DFT results

Task: estimate the SG4 result for orthorhombic Hg₂ZnSeTe₂ (No. 44).
Answer: average volume per atom 30.2 Å³ per atom

Q: What does LAK give for tetragonal Mo₈Al₃B (molybdenum aluminum boride) (No. 89)?
A: The D(E) averaged from about 0.4 eV below to about 0.4 eV above E_F is 0.614 states/eV per atom.

Task: estimate the DD-RSH-CAM result for KSrSb (F-43m).
Answer: calculated bandgap energy 2.17 eV

Task: estimate the DFT (PBEsol) result for PbCd3SeS3 (Cm).
Answer: Hill shear modulus 8.98 GPa, Young's modulus E in the Hill approximation 24.83 GPa, highest phonon frequency at q = 0 for the cell used in the calculation 283.0 1/cm, mixing energy relative to PbCd₃Se₄ and PbCd₃S₄ in the I-42m structure -3.442 meV/atom, isotropic Poisson ratio (VRH) 0.382 and speed of sound (longitudinal, polycrystalline) 2.930 km s⁻¹

Task: estimate the HSE12s result for tetragonal CuHg₂BS₄ (No. 82) (uniaxial [100] strain of -0.75%).
Answer: calculated bandgap energy 1.42 eV

Q: What does DFT (PBEsol) give for orthorhombic Pd₃Ag intermetallic (No. 25)?
A: The D(E) averaged from about 0.2 eV below to about 0.2 eV above E_F is 1.413 states/eV per atom, the average Fermi velocity is 2.479 10⁵ m/s, the unscreened plasma energy averaged over polarisation directions is 4.741 eV and the direction-averaged ρλ is 7.919 10⁻¹⁶ Ω m².

Task: estimate the r2SCAN meta-GGA result for tetragonal Ca₄BiTe₂Cl (No. 139).
Answer: orientationally averaged effective hole mass (harmonic average) 0.561 mₑ

Q: What does DFT-LDA give for tetragonal ScCuMnGe₂ (scandium copper manganese germanide) (No. 119)?
A: The formation energy is -0.35 eV atom⁻¹.

Task: estimate the DFT (PBEsol) result for rhombohedral RbTlGe₂Cl₆ (No. 146).
Answer: electron effective mass m* 0.50 mₑ

Q: What does DFT (PBEsol) give for tetragonal Y₂ZnAl intermetallic (No. 123)?
A: The lowest q = 0 optical phonon frequency ν_opt (minus sign if imaginary) is 117.0 1/cm, the phonon-induced electrical resistivity parallel to the basal plane at 300 K is 38.15 uOhm cm, the c-axis electron-phonon resistivity at 300 K is 41.41 uOhm cm, the EPC constant λ is 0.340 and the electron mean free path at 300 K is 5.655 nm.

Q: What does HSE12s give for Y3PdHg2 (P-3m1) (remark: without LO-TO splitting)?
A: The highest phonon wavenumber at q = 0 (without LO–TO splitting) is 154 1/cm.

Q: What does DFT (PBEsol) give for tetragonal ordered Ti₂.₅Hf₀.₅Sb (No. 115) (remark: doubtful)?
A: The phonon-induced electrical resistivity parallel to the basal plane at 300 K is 131.2 uOhm cm, the c-axis electron-phonon resistivity at 300 K is 139.2 uOhm cm, the EPC constant λ is 1.727 and the electron mean free path at 300 K is 0.728 nm.

Q: What does PET-MAD-S 1.6 (machine-learned potential) give for rhombohedral ordered In₀.₅Al₀.₅As₀.₂₅Sb₀.₇₅ (No. 160)?
A: The bulk modulus B is 49 GPa.

Q: What does DFT-LDA give for trigonal AsSeCl (No. 156)?
A: The elastic stiffness coefficient c13 is 16.67 GPa, the elastic stiffness coefficient c33 is 38.77 GPa, the elastic stiffness coefficient c44 is 14.32 GPa and the isotropic Poisson ratio (VRH) is 0.250.

Q: What does WC give for AuBiS2 (R-3m)?
A: The electron effective mass m* is 0.23 mₑ.

Q: What does r2SCAN meta-GGA give for tetragonal YSc₂Al₂N₅ (yttrium scandium aluminum nitride) (No. 139)?
A: The orientationally averaged effective hole mass (harmonic average) is 0.356 mₑ.